transition-state theory on ωB97M-V//PBE0-D3(BJ) run on gas-phase reaction SiH3(OEt) → SiH4 + MeCHO (remark: not checked against measurements) finished: common logarithm of the unimolecular rate coefficient in the high-pressure limit (s⁻¹), 200 °C = -19.2, common logarithm of the unimolecular rate coefficient in the high-pressure limit (s⁻¹), 300 °C = -13.5, common logarithm of the unimolecular rate coefficient in the high-pressure limit (s⁻¹), 400 °C = -9.5
DFT-r2SCAN run on Heusler Au₂ZrIn, r2SCAN structure finished: product of bulk resistivity and electron mean free path, ρ₀λ, for constant mean free path = 14.6 ×10⁻¹⁶ Ω m²
ωB97M-V/SMD//B3LYP-D4 run on the first intermediate in the aqueous cleavage of the Si-Ge bond of SiH2(OH)-Ge(GeH3)3 (a cluster model of SiGe) by F⁻, 3 further explicit waters, etchant at 1 mol/L, associative path; at this point: adduct finished: bond order (Wiberg) of the Si–Ge linkage to the departing fragment = 0.68, IAO charge on the central Si atom = 1.13 e, partial charge on the leaving germanium from intrinsic atomic orbital analysis = -0.24 e, Wiberg bond index of the newly formed Si–F bond = 0.41
DFT-r2SCAN run on O vacancy in the vicinity of the a-SiO₂/a-Hf₀.₅Zr₀.₅O₂ interface, 3.1 Å into the amorphous SiO2 from interface 1, at a site bonded to 2 Si, Fermi level at the VBM of amorphous Hf0.5Zr0.5O2, against O2 molecules (remark: one site in one model; not converged with the cell's size; not checked against measurements) finished: E_f (q = +2) = 2.08 eV
r²SCAN+rVV10 run on trilayer with MoSe₂ outer layers and a WSe₂ middle layer, arranged AbA CaC AcA starting from the lowest layer, sites lettered from the bottom, anions in capitals, strained to a common lattice (remark: not checked against measurements) finished: lattice const. = 3.303 Å, isotropic in-plane strain imposed on the MoSe₂ layer = 0.01 %, isotropic in-plane strain imposed on the WSe₂ layer = -0.02 %, binding energy per interface between layers = 21.83 meV/Å^2, potential step (top vacuum minus bottom vacuum) = 48.4 mV, vertical 2D polarization (up is positive) = 0.429 pC/m
LC-ωPBE-D3(BJ)/SMD//B3LYP-D4 with no outer waters run on reaction of [Zr(OH)₄(H₂O)₂] with C₆H₈O₇ in water to give [Zr(C₆H₅O₇)(OH)(H₂O)₄] and H₂O, ligand, in any protonation state: citrate (remark: not checked against measurements, and ωB97M-V/SMD's mean absolute error on binding constants is 8.1 log units) finished: decadic logarithm of K_eq at 25 °C = 11.6
r²SCAN ΔSCF on r²SCAN+rVV10 geometries run on adsorbate-free Al(111), Cl atom (in Cl3Hf; bonded to Hf; one of 3 alike) of the adsorbed product of the step HfCl4 → HfCl3* + Cl*, coverage 0.91 per nm² (remark: not checked against measurements; the product may have lower forms) finished: Cl 2p3/2 core-level shift (CLS) from Cl bound to Hf in gas-phase HfCl₄ after conversion to the vacuum scale by adding the adsorbate-free surface's work function = -3.30 eV, initial-state contribution to the Cl 2p3/2 core-level shift relative to Cl bonded to Hf in gas-phase HfCl₄, with the work function of the adsorbate-free surface added = -1.08 eV, final-state effect on the Cl 2p3/2 core-electron binding energy shift from Cl bonded to Hf in gaseous HfCl₄, with energy scales aligned by adding the adsorbate-free surface's work function = -2.22 eV
r²SCAN+rVV10 run on isolated slab with 6 metal-atom layers built from bulk P21/c ZrO₂ in the (001) orientation, with 1 HCl taken up on each face per 27 Å² cell (remark: not checked against measurements; sensitive to the arrangement of H) finished: Δd_1,2/d_bulk (cation layers counted from the higher-vacuum-level face) = -1.5 %, Δd_2,3/d_bulk (cation layers counted from the higher-vacuum-level face) = -0.3 %, Δd_3,4/d_bulk (cation layers counted from the higher-vacuum-level face) = -0.5 %, Δd_4,5/d_bulk (cation layers counted from the higher-vacuum-level face) = -0.4 %, Δd_5,6/d_bulk (cation layers counted from the higher-vacuum-level face) = -1.5 %